DFT results

Crystal & Space group & Case & Theory & Remark & Result & observed \\
\hline
CaCu2Al2 & I4/mmm & Ga substituting for Al, 1 in 10 & HSE06 & - & density of electronic states g(E) within roughly 0.4 eV on either side of the Fermi level 0.391 states/eV per atom & - \\
orthorhombic AlLa2Si (0 1 0) surface & Pmc21 & 18.2 Å film & PET-OMAD-S (machine-learned potential) & - & γ_surf 0.8 J/m² & - \\
tetragonal InPt6W & P4/mmm & Sn incorporated on the In sublattice, 1 in 4 & r²SCAN+SOC & - & density of electronic states g(E) within roughly 0.4 eV on either side of the Fermi level 0.610 states/eV per atom & - \\
orthorhombic Al6Ni3Cu & Amm2 & - & HSE06 & - & formation energy per atom -0.5 eV per atom & - \\
tetragonal NbOBr3 (niobium oxytribromide) & P-421m & neutral Br vacancy (1-fold site), 40-atom cell & rVV10 & - & total spin moment per cell 1 Bohr magnetons; maximum local spin moment 0.221 Bohr magnetons & - \\
tetragonal Ni3La2P4 & P-4m2 & Co incorporated on the Ni sublattice (site 3 of 3), 1 in 12 & r²SCAN+rVV10 & - & density of electronic states g(E) within roughly 0.4 eV on either side of the Fermi level 0.426 states/eV per atom & - \\
tetragonal Pd2Nb5 & I4/mmm & - & PET-OMat-S (machine-learned potential) & - & single-crystal elastic constant C44 17.69 GPa; Poisson's ratio (Hill) 0.418; longitudinal wave velocity of the polycrystalline aggregate 4.823 km s⁻¹; S-wave velocity of the polycrystalline material 1.814 km s⁻¹; Debye temperature Θ_D from the average sound velocity 236.1 K & - \\
tetragonal ZnAs2 (zinc diarsenide) & P43212 & (0 0 1) face, 4.8 Å film & HSE06 & - & γ_surf 0.4 J/m² & - \\
trigonal Mo3V2Nb4 (10-10) surface & P-3m1 & 7.8 Å film & PBEsol & - & γ_surf 3.0 J/m² & - \\
orthorhombic Ni4CoFe (1 1 0) surface & Pmm2 & 4.0 Å film & PBEsol & doubtful & spin polarization near E_F -69.41 % & - \\
tetragonal AgLaOSe & P4/nmm & - & PBEsol & - & electron effective mass 0.24 m₀ & - \\
rhombohedral Al4PtCo3 & R3 & - & r²SCAN+rVV10 & - & density of electronic states g(E) within roughly 0.4 eV on either side of the Fermi level 0.591 states/eV per atom; spin polarization near E_F -33.20 %; maximum local spin moment 0.967 Bohr magnetons; mixing enthalpy with respect to P213 PtAl and P213 CoAl -18.32 meV atom⁻¹ & - \\
tetragonal RhZrHf2 & P4/mmm & - & HSE06 & - & density of electronic states g(E) within roughly 0.4 eV on either side of the Fermi level 0.764 states/eV per atom & - \\
zinc-blende cadmium telluride & F-43m & Pt incorporated on the Cd sublattice, 1 in 16 & HSE06 & doubtful: it includes the strain energy of another functional's geometry & energy of substitution 2.1 eV & - \\
orthorhombic ordered Sr0.5Ca1.5Ge (1 1 0) surface & Pmc21 & 12.8 Å film & PBEsol & - & IP 2.5 eV & - \\
palmierite-type barium orthovanadate & - & Y incorporated on the vanadium sublattice, 1 in 4 & HISS & - & theoretical width of the largest electronic gap close to E_F 5.396 eV; theoretical E_gap (HOMO-LUMO) 5.396 eV & undoped Ba3V2O8 (rhombohedral, R-3m): optical gap = 4.0 eV (fundamental absorption boundary, optical absorption) \\
orthorhombic platinum silicide & - & Zr incorporated on the Pt sublattice, 12.5% Zr & PBEsol & - & density of electronic states g(E) within roughly 0.4 eV on either side of the Fermi level 0.377 states/eV per atom & - \\
Ta2RuCo3Ni2 & Cmmm & - & PBEsol & - & formation energy per atom -0.3 eV per atom & - \\
rhombohedral Hf6O & R-3 & vanadium incorporated on the Hf sublattice, 1 in 24 & PBEsol & - & energy of substitution 1.1 eV & - \\
triclinic Pt3Co15Mo3NbTa2 & P1 & - & r2SCAN & doubtful & mixing enthalpy with respect to P1 TaMoCo5Pt and P1 NbMoCo5Pt 0.223 meV atom⁻¹ & - \\
2H-niobium disulfide & - & Br incorporated on the S sublattice, 2.78% Br & vdW-DF-cx & doubtful: the cells may differ in a second way, such as a distortion that only some of them made, so their differences needn't come from the stated change & density of electronic states g(E) within roughly 0.4 eV on either side of the Fermi level 0.650 states/eV per atom & - \\
tetragonal RhNb & P4/mmm & In incorporated on the Nb sublattice, 6.25% In & HSE06 & - & density of electronic states g(E) within roughly 0.4 eV on either side of the Fermi level 0.655 states/eV per atom & - \\
rhombohedral Pd3Ca2Si & R-3m & neutral Ca vacancy, 24-atom cell & r2SCAN & - & average nearest-neighbor outward relaxation at the defect site -0.052 Å; largest displacement of a host atom 0.598 Å & - \\
orthorhombic Ga2CoZr & Cmcm & - & r2SCAN & - & cell length a 4.015 Å; b-axis lattice constant 9.488 Å; lattice constant c 6.378 Å; theoretical density 7.918 g/cc; mean nearest-neighbour distance 2.485 Å; shortest nearest-neighbor distance 2.425 Å & - \\